First-principles data

crystal	case	theory	remark	specific resistance added to the clean boundary's [fΩ m²]	specific resistance [fΩ m²]	mean electron reflection probability [%]	Landauer conductance per area [×10¹⁵ S/m²]
Ni at the Σ13 (510)[001] symmetric tilt grain boundary in fcc Cu	substituting for Cu, 1.02 solute atoms per nm²	LAK + Landauer transport	the same calculation in r2SCAN missed its lab check on pure metals' clean boundaries; the solute hardly binds there; the solute's site lies off the boundary plane; may not be converged	0.018	0.134	13.1	0.9785